{"compound": "trigonal Ca6S2OCl6", "space_group": "#162", "method": "PBEsol+D3", "heat of formation [eV per atom]": -2.62}
{"compound": "monoclinic ScSb3Se4Te2", "space_group": "#8", "system": "sheet, 1 layer thick", "method": "LDA", "theoretical direct gap E_g,dir [eV]": 1.095}
{"compound": "pilsenite (Bi4Te3)", "system": "Lu_Bi (3-fold site), substitution level 1/16", "method": "MACE-MPA-0+D3(BJ) (machine-learned potential)", "substitution energy E_sub [eV]": -0.55}
{"compound": "K2SnBr4", "space_group": "C2/m", "system": "(100) surface, 6.2 Å film", "method": "HSE06", "theoretical direct gap E_g,dir [eV]": 3.755}